Simulation summary

r²SCAN predicts that Ge2HfNb2Zr (space group I4mm) has a real part of the dielectric function at 633 nm of 4.1 and an imaginary part of the dielectric constant at a wavelength of 633 nm of 25.
r²SCAN gives Al4Co3Pt (space group P4/mmm) a L* of 72, a redness (a*) of 3, a CIE b* of 3 and a C*ab of 4.
r²SCAN shifted to the HSE06 gap predicts that trigonal silver fulminate (AgCNO) (space group R-3) has a direct optical absorption onset E_onset at 1 μm⁻¹ of 4.30 eV, a computed absorption onset relative to the band gap of 0.01 eV, a direct optical absorption onset E_onset at 10 μm⁻¹ of 4.62 eV, an α_dir(589 nm) of 0.00 per μm and an ideal PCE at 0.5 μm absorber thickness (direct transitions only) of 0.0 %.
HSE predicts that I4O20Rb2U3 (space group P-1) has a computed direct gap Eg^dir of 4.05 eV, a computed band gap including spin-orbit coupling of 3.60 eV and a computed direct band gap with SOC of 3.69 eV.
r²SCAN+rVV10 predicts that rock-salt EuTe has a net spin moment of 3.5 Bohr magnetons per atom.
r²SCAN+rVV10 gives Br6CuTc (space group C2/m) an electron effective mass m* of 4.20 m0.
HSE gives AsP3 (space group Cm) a computed direct gap Eg^dir of 0.76 eV, a computed band gap including spin-orbit coupling of 0.55 eV and a computed direct band gap with SOC of 0.74 eV.
r²SCAN gives Al2Ga2GeO8 (space group C2/m) a rate of change of the band gap with pressure of 51.7 meV/GPa, a computed dE_g/d ln V of -9.14 eV, a computed derivative of the smallest direct gap with respect to ln V of -9.20 eV and a bulk modulus of elasticity of 177 GPa.
r²SCAN+rVV10 predicts that CuI2Cl (space group P21/m) has a copper electric field gradient (Vzz) of -4.98 ×10²¹ V/m², a Cu-site field-gradient asymmetry parameter of 0.15, a magnitude of the Cu quadrupole coupling constant of 26.5 MHz, a highest ν_NQR(Cu) of 13.3 MHz, an iodine electric field gradient (Vzz) of 114 ×10²¹ V/m² and an I-site field-gradient asymmetry parameter of 0.39.
r²SCAN gives HfSiTa (space group I4/mmm) a magnitude of the Ta quadrupole coupling constant of 532 MHz, a highest ν_NQR(Ta) of 108 MHz, a silicon electric field gradient (Vzz) of -0.92 ×10²¹ V/m² and a Si-site field-gradient asymmetry parameter of 0.00.
r²SCAN+rVV10 gives Ba2SnTe5 (space group Pnma) a density of states at the Fermi level with spin-orbit coupling of 0.07 per eV per atom.
r²SCAN predicts that InMg2SrZn (space group I4mm) has a volume of 26 A^3/atom.
r²SCAN predicts that CaGa2Pd2 (space group I4/mmm) has a VLT (10 nm film) of 39 %, a hyperbolic bandwidth of 0.00 eV and a mean imaginary dielectric constant ε₂ due to interband transitions at wavelengths of 800 to 2500 nm of 40.
r²SCAN gives C2NbTa2 (space group C2/c) a niobium electric field gradient (Vzz) of -3.84 ×10²¹ V/m², a Nb-site field-gradient asymmetry parameter of 0.37, a magnitude of the Nb quadrupole coupling constant of 29.7 MHz, a highest ν_NQR(Nb) of 4.89 MHz, a carbon electric field gradient (Vzz) of 0.37 ×10²¹ V/m² and a C-site field-gradient asymmetry parameter of 0.87.
r²SCAN predicts that GaRh5S8 (space group F-43m) has an average Bader charge of Ga of 1.22 e, an average Bader charge of Rh of 0.57 e and an average Bader charge of S of -0.51 e.
r²SCAN+U gives Fe2O6Pt (space group Pnnm) a C11 of 116 GPa, a C12 of 77.6 GPa, a C13 of 82.3 GPa, a C22 of 307 GPa, a C23 of 112 GPa and a C33 of 231 GPa.
r²SCAN gives AlNb2Ni3 (space group P6_3/mmc) a K0 of 197 GPa.
r²SCAN+rVV10 predicts that Ba2GaGeTe5 (space group Cmc2_1) has a DOS-weighted average of E − EF over occupied Ge 4s states of -7.43 eV, a germanium 4p occupation number per atom of 2.2, a tellurium 5s occupation number per atom of 1.8, a DOS-weighted average of E − EF over occupied Te 5s states of -10.45 eV, a tellurium 5p occupation number per atom of 4.7 and a DOS-weighted average of E − EF over occupied Te 5p states of -1.81 eV.
r²SCAN predicts that GaGdZn (space group P6_3/mmc) has an avg. Bader vol. (Gd) of 18.7 Å³, an avg. Bader vol. (Zn) of 19.4 Å³ and an avg. Bader vol. (Ga) of 23.3 Å³.
HSE gives Ac3Ca2N6Np (space group P-1) a computed band-gap energy of 1.1 eV.
r²SCAN+rVV10 gives Br3GaIn2 (space group Immm) a computed band-gap energy of 1.2 eV.
r²SCAN+rVV10 predicts that LiO2Sb (space group P2_1/c) has an avg. Bader vol. (Li) of 3.0 Å³, an avg. Bader vol. (Sb) of 23.7 Å³ and an avg. Bader vol. (O) of 16.2 Å³.
r²SCAN+rVV10 gives C3H15Mo3N3S4 (space group P-1) an E_form of -0.4 eV per atom.
r²SCAN gives B2Fe2Rh5Zn (space group P4/mbm) a boron electric field gradient (Vzz) of 0.44 ×10²¹ V/m², a B-site field-gradient asymmetry parameter of 0.40, a magnitude of the B quadrupole coupling constant of 0.434 MHz and a highest ν_NQR(B) of 0.223 MHz.
r²SCAN+U gives MgMnO6V2 (space group Cm) a C11 of 204 GPa, a C12 of 107 GPa, a C13 of 86.7 GPa, a C22 of 221 GPa, a C23 of 95.4 GPa and a C33 of 225 GPa.
r²SCAN+U gives Er5O12V2 (space group P-1) a volume of 12 A^3/atom.
r²SCAN+rVV10 predicts that Br8Nb4S9 (space group I4mm) has an avg. Bader vol. (Nb) of 12.0 Å³, an avg. Bader vol. (S) of 24.7 Å³ and an avg. Bader vol. (Br) of 36.8 Å³.
r²SCAN+U+rVV10 gives AgCl6Co2Cs (space group C2/c) a cesium 5p occupation number per atom of 6.0, an occupied Cs 5p band centre relative to the VBM of -7.02 eV, a silver 4d occupation number per atom of 9.9, an occupied Ag 4d band centre relative to the VBM of -1.63 eV, a cobalt 3d occupation number per atom of 7.2 and an occupied Co 3d band centre relative to the VBM of -3.72 eV.
r²SCAN+U gives Cu3GaO14V4 (space group P1) a K0 of 64 GPa.
r²SCAN gives Ge2Pt (space group Pnnm) a density of states at the Fermi level with spin-orbit coupling of 0.32 per eV per atom.
r²SCAN predicts that GeNbZr (space group P4/nmm) has a bare Drude plasma energy of 4.19 eV, a lowest unscreened intraband plasma energy over electric-field directions of 2.74 eV, a lowest-energy plasmon of 18.06 eV, a fraction of incident sunlight absorbed by an opaque specimen of 44 %, a VLT (10 nm film) of 23 % and a hyperbolic bandwidth of 0.00 eV.
r²SCAN predicts that Mg8Ag2Au (space group C2/m) has a hyperbolic bandwidth of 0.00 eV and a mean imaginary dielectric constant ε₂ due to interband transitions at wavelengths of 800 to 2500 nm of 41.